Simulation summary

When a freestanding (-111)-oriented monoclinic ZrO2 (P21/c) thin film with a thickness of 6 cation layers (with 2 H2O taken up on each face, doped with 1 Ti for Zr per 44 Å² cell, dopants in the middle layers) is calculated with r²SCAN+rVV10 (remark: not checked against measurements; sensitive to the arrangement of H), the magnitude of the change in the vacuum-level step ΔE_vac due to doping is 0.07 eV.